tetragonal tin monophosphide, r2SCAN-optimized geometry by r²SCAN + SOC => Fermi velocity averaged over the Fermi surface 14.1 ×10⁵ m/s
PH3 on Si(100)-(2×1) with each dimer atom capped by a single F, adsorbed as the whole molecule, 0.85 per square nanometre by RPBE-D3//r²SCAN+rVV10 (remark: not checked against measurements) => adsorption energy (negative if bound) -0.22 eV
O vacancy near the SiO2/Si0.75Ge0.25(001) interface, with Si0.75Ge0.25 strained to Si, 5.7 Å into the amorphous SiO2 from interface 1, total charge 0, reaction: Si-Si + H2 → Si-H + H-Si by RPBE (remark: one path at one site in one model; not checked against measurements) => forward activation energy 1.75 eV, reverse barrier 2.89 eV, energy of reaction (final minus initial state) -1.14 eV
Ga-doped antipolar orthorhombic Pbca Hf0.5Zr0.5O2 with 6.25% Ga on the cation sites and 1.56% charge-compensating O vacancies on the O sites, polar-phase (111) in-plane lattice, ε∥ = 0%, this phase in its lowest-energy epitaxial orientation, single quasirandom Hf15Zr15Ga2O63 supercell by DFT-LDA (remark: not checked against measurements) => relative energy with respect to the ferroelectric Pca2_1 film -4.9 meV per formula unit
adsorbate-free Co(0001), Si atom (bonded to N and 3 C) of intact adsorbed SiMe3(NMe2), at a coverage of 1.19/nm² by r²SCAN ΔSCF on r²SCAN+rVV10 geometries (remark: not checked against measurements; the hole is probably overscreened in this small cell) => core-level Si 2p3/2 binding-energy shift (relative to Si bonded to N and 3 C in gaseous SiMe3(NMe2), after adding the adsorbate-free surface's work function) 0.20 eV, final-state (screening) part of the Si 2p3/2 shift (relative to Si bonded to N and 3 C in gaseous SiMe3(NMe2), after adding the adsorbate-free surface's work function) -1.68 eV
the reaction Al(Me-amd)Cl2* → AlCl2* + Me-amd* on Al/Co-terminated CoAl(110), Me-amd: N,N'-dimethylacetamidinate by r²SCAN+rVV10//rev-vdW-DF2 (remark: the same calculation in rev-vdW-DF2 missed its lab check; the slab's lower magnetic state isn't used) => activation energy (Ea) relative to the adsorbed reactant state 0.30 eV, saddle-point energy with respect to the gaseous reactant -2.05 eV
Hf0.5Zr0.5O2:Gd (Pca2₁, 6.25% cation-site substitution, 1.56% of O sites vacant for charge balance), (111) film with εxx = εyy = -2% in the film plane, one quasirandom Hf15Zr15Gd2O63 supercell, monodomain, index 1 for the long axis, index 3 for the polarization direction relative to fluorite by r2SCAN meta-GGA (remark: not checked against measurements) => piezoelectric coefficient e33 -1.63 C/m², piezoelectric coefficient e31 -1.07 C/m², piezoelectric coefficient e32 -1.65 C/m², piezoelectric coefficient e15 -0.15 C/m², piezoelectric coefficient e24 0.74 C/m²
adsorbate-free Rh(111), C atom (bonded to 3 H and Si; one of 3 alike) of intact adsorbed SiMe3(NMe2), at a coverage of 1.01/nm² by RPBE ΔSCF on r²SCAN+rVV10 geometries (remark: not checked against measurements) => shift in carbon 1s binding energy, after adding the work function of the surface without adsorbate, from that of C bonded to 3 H and one Si in N,N-dimethyltrimethylsilylamine vapour -0.71 eV
reaction MoO2(acac)2(g) + CH3CH2OH(g) → Mo(s) + 5 CH2CHOH(g) + 2 CO(g), acac: acetylacetonate by r²SCAN+rVV10//rev-vdW-DF2 (remark: this method missed its lab check, putting depositions too far uphill) => reaction energy without zero-point or thermal corrections 8.91 eV, Gibbs reaction energy at 200 °C, all gases at 1 bar each 4.61 eV, Gibbs reaction energy at 300 °C, all gases at 1 bar each 3.79 eV, Gibbs reaction energy at 400 °C, all gases at 1 bar each 2.98 eV
C at the Σ3(112)[1-10] symmetric tilt GB in fcc Cu, interstitial, 6.39 solute atoms/nm² by r2SCAN meta-GGA (remark: the solute changed the boundary's structure) => minimum C–Cu separation 2.00 Å, carbon solute charge by Bader partitioning -0.92 e, extra boundary-normal displacement of the grains compared with the clean boundary (positive = expansion) 0.32 Å
wurtzite ZnO with 66.7% Mg on the cation sublattice, (0001) film, biaxial strain ε = -2%, one quasi-random cation arrangement in a Mg32Zn16O48 cell by r²SCAN+rVV10 => Mg effective coordination number 4.0, mean interatomic distance from Mg to its bonded neighbors 1.951 Å, Zn effective coordination number 4.0, mean interatomic distance from Zn to its bonded neighbors 1.964 Å, O effective coordination number 4.0, mean interatomic distance from O to its bonded neighbors 1.955 Å
amorphous In-Ga-Zn oxide (In:Ga:Zn = 4:1:1), O atom (bonded to 3 In and 1 Zn at 1.96 to 2.20 Å), defect-free, quenched sample 4 by r²SCAN with semicore states (remark: such values missed their lab check; a learned potential made the glass) => nuclear quadrupole coupling constant C_Q of ¹⁷O -1.66 MHz
HfO2:Ca (Pca2₁, 3.12% cation-site substitution, 1.56% of O sites vacant for charge balance), (001) film with εxx = εyy = +3% in the film plane, one quasirandom Hf31CaO63 supercell, monodomain, index 1 for the long axis, index 3 for the polarization direction relative to fluorite by r²SCAN+rVV10 (remark: not checked against measurements) => piezoelectric coefficient e33 -2.54 C/m², piezoelectric coefficient e31 -4.20 C/m², piezoelectric coefficient e32 -2.37 C/m², piezoelectric coefficient e15 -0.80 C/m², piezoelectric coefficient e24 0.22 C/m²
surface decomposition of TaCl3* to TaCl2* + Cl* on the Si termination of TaSi2(10-12) by optB88-vdW//rev-vdW-DF2 (remark: this method puts whole depositions too far uphill; the surface itself rearranges) => surface reaction energy ΔE, each adsorbate in its own cell 0.02 eV
amorphous In-Ga oxide (In:Ga = 1:2), Ga atom (bonded to 6 O; to 5 O without the defect; 4.00 Å from the defect) at an O vacancy holding two H (charge +2; as one H on metal and a hydroxyl; the missing O was bonded to 1 In and 2 Ga; nearest metals Ga at 1.8 Å, In at 2.1 Å, Ga at 2.2 Å, In at 3.3 Å and Ga at 3.6 Å) by r2SCAN meta-GGA (remark: such values missed their lab check; a learned potential made the glass; the structure isn't a minimum in HSE06) => ⁷¹Ga quadrupole coupling constant (C_Q) -8.7 MHz, electric-field-gradient (EFG) asymmetry η 0.85
the gas-phase reaction NiHBr → Ni + HBr by ωB97M(2)//PBE0-D3(BJ) (remark: not checked against measurements; a ground state's spin is unsure; the program warned about an electronic state) => ΔH_298K for the reaction 198.9 kJ/mol
Ge–O bond cleavage in GeCl(OH)2-OGeH3 (a cluster model of GeO2) by OH⁻ in aqueous solution, 1 M etchant, 3 more waters treated explicitly, associative channel by ωB97M-V/SMD//B3LYP-D4 (remark: this method missed its lab check) => ΔG(separated reactants → reactant complex) at 25 °C -17.0 kJ/mol, Gibbs free energy of the first transition state (Ge-O bond formation and 2 H transfers) relative to the separated reactants at 25 °C 18.1 kJ/mol, G_rel of the 1st intermediate (adduct, T = 25 °C, referenced to separated reactants) -48.2 kJ/mol, ΔG(TS2, 2 H transfers) vs. separated reactants at 25 °C 12.4 kJ/mol, Gibbs free energy change from the separated reactants to the second intermediate, an adduct, at 25 °C 4.0 kJ/mol, ΔG‡ for Ge-O bond cleavage via TS3 measured from the separated reactants at 25 °C 10.9 kJ/mol
free pair of neutral scandium and platinum atoms, state: lowest found, energy reference: free atoms by scalar-relativistic MP2 (remark: not checked against measurements; lacks spin-orbit coupling, which matters here) => E_int at R = 1 Å 141.9 eV, E_int at R = 1.1 Å 85.96 eV, E_int at R = 1.2 Å 51.22 eV, E_int at R = 1.3 Å 29.42 eV, E_int at R = 2 Å -5.600 eV
InGaZnO4 (P2/m), N on O's site next to Zn on Ga's site, Ga and Zn ordered in rows, charge +1, spin 1/2, on the O site with 2 Ga and 2 Zn at a mean 1.99 Å, about Cs symmetry, nucleus: Zn with 4 O at 1.98 to 2.20 Å and 1 N at 2.20 Å, 2.2 Å from the atom with the most spin, mean of 2 alike by DD-PBE0 on HSE06 geometries (remark: this charge is never the stable one) => zinc-67 nuclear quadrupole coupling constant (NQCC) 20.5 MHz, N↑ − N↓ in the atom's Voronoi cell 0.030 electrons
cubic gallium arsenide, point defect O_As, 1×10²⁰ cm⁻³ neutral defects, each with 1 unpaired electron and oxygen relaxed off-center by r²SCAN + T-matrix and Boltzmann transport (remark: this method missed its lab check; leaves out scattering by the defect's spin or reorientation) => phonon thermal conductivity at 200 K 27.7 W/(m·K), phonon thermal conductivity at 400 K 16.6 W/(m·K), phonon thermal conductivity at 600 K 12.0 W/(m·K)
bixbyite indium oxide (Ia-3), point defect Hf_In, In site with C2 symmetry, charge state +1, free-carrier scattering neglected, defect concentration 1 × 10²⁰ cm⁻³, at 300 K, within the RTA by r²SCAN + T-matrix and Boltzmann transport (remark: this method missed its lab check on dopants that give free carriers; the defect's scattering is probably a little low) => frequency below which phonons contribute 50% of κL 1.5 THz, phonon mean free path at 50% cumulative thermal conductivity 120 nm
amorphous In-Ga oxide (In:Ga = 3:1), O atom (bonded to 2 In and 1 Ga; 2.90 Å from the defect) at interstitial H (charge +1; as a hydroxyl; nearest metals Ga at 2.5 Å, In at 2.7 Å, Ga at 2.9 Å, Ga at 3.2 Å and In at 3.2 Å) by HSE06 on r²SCAN geometries (remark: such values missed their lab check; a learned potential made the glass) => nuclear quadrupole coupling constant C_Q of ¹⁷O 5.18 MHz
amorphous MoO3 slab with a surface OH density of 4.1 per nm², modeling the native oxide on molybdenum, butanethiol adsorbed, A = 1.46 nm², P = 10 Pa by transition-state theory on rev-vdW-DF2//r²SCAN+rVV10 (remark: not checked against measurements; one patch of a glass that a learned potential made) => log10 θeq of the intact molecule at 250 °C, neglecting reactions -6.6
excess carbon atom in a-Ru50Ta50, averaged over cells, tunneling neglected by PBEsol + harmonic transition-state theory on rescaled r²SCAN geometries and vibrations (remark: not checked against measurements; for H in metallic glasses such barriers are mostly above the measured ones; a learned potential made the glass; may be off by several orders of magnitude) => log₁₀(D/m² s⁻¹) at 25 °C -39.4, log₁₀(D/m² s⁻¹) at 100 °C -32.8, log₁₀(D/m² s⁻¹) at 400 °C -21.1
clean ruthenium (0001) surface, trichloro(cyclopentadienyl)hafnium adsorbed, A = 1.01 nm² per cell by transition-state theory on r²SCAN+rVV10 (remark: the adsorbed molecule has a nearly broken bond) => activation energy for molecular desorption from the Arrhenius equation at 250 °C 3.55 eV, log10(ν_des / s⁻¹) for desorption of the intact molecule at 250 °C 18.8, log10(k_des/s⁻¹) for molecular desorption at 150 °C -23.5, log10(k_des/s⁻¹) for molecular desorption at 250 °C -15.4, log10(k_des/s⁻¹) for molecular desorption at 350 °C -9.9, log10(k_des/s⁻¹) for molecular desorption at 450 °C -6.0
ZrSiO4 (I41/amd), N on O's site, charge -1, atom: O with 1 Si at 1.64 Å and 2 Zr at 2.08 to 2.32 Å, 2.5 Å from the defect by PBEsol ΔSCF on r²SCAN geometries (remark: such values missed their lab check) => O 1s core-level shift relative to the perfect crystal -0.61 eV
the aqueous equilibrium [WO2(OH)2(H2O)2] + C2H6O2 ⇌ [WO2(C2H5O2)(OH)(H2O)] + 2 H2O, ligand, in any protonation state: ethylene glycol by ωB97M-V/SMD//B3LYP-D4 with no outer waters (remark: not checked against measurements, and ωB97M-V/SMD's mean absolute error on binding constants is 8.1 log units) => logarithmic equilibrium constant log K at 25 °C 3.2, standard reaction Gibbs energy at 25 °C -18.1 kJ/mol
polar orthorhombic (Pca21) ZrO2 with Y on 12.5% of the cation sites and Ta on 12.5% of the cation sites, at zero stress, one Zr24Y4Ta4O64 SQS realization, spatially uniform switching, roles of polar and spacer layers exchanged by DFT (PBEsol) (remark: not checked against measurements) => energy difference between the reversed and initial states at fixed dopant positions -5.9 meV per formula unit, switched charge density along c divided by two (Ps) 53.0 μC cm⁻²
amorphous Ga-Zn oxide (Ga:Zn = 1:2), O atom (neighbours Ga at 1.82 Å (which has 4 O), Ga at 1.89 Å (4 O), Zn at 1.93 Å (4 O); 3.48 Å from the defect) at interstitial H (charge -1; as H on metal; nearest metals Zn at 1.7 Å, Zn at 1.7 Å, Zn at 2.8 Å, Ga at 2.8 Å and Zn at 3.1 Å) by LAK ΔSCF on r²SCAN geometries (remark: not checked against measurements; a learned potential made the glass; usually not the lowest form at this charge; without the cell's charged background, about 0.2 eV higher per unit of positive charge) => O 1s XPS binding energy shift vs. the mean over O atoms in the defect-free film 0.07 eV
nickel disilicide (Fm-3m), point defect W_Si by PBEsol + defect scattering theory (remark: not checked against measurements; the real crystal may never be dilute in its defects) => residual resistivity per atomic percent in the dilute limit 51.0 μΩ cm per at.%
bare NiAl(110), S atom (bonded to 2 Ni and 2 Al of the surface) of adsorbed atomic S, coverage 1.08 per nm² by RPBE ΔSCF on r²SCAN+rVV10 geometries (remark: its lab check passed, but had no case like this) => S 2p3/2 core-level binding energy (CLBE, Fermi-level reference, aligned to one measured peak) 161.53 eV
4H-silicon carbide, point defect Te_C, 2a site, CN = 4 (Si), d_avg = 1.89 Å by HSE06 hybrid DFT (remark: this charge state isn't settled) => Te–Si nearest-neighbour bond length for charge 0 2.36 Å, Δr(Te) from the lattice site, q = 0 0.05 Å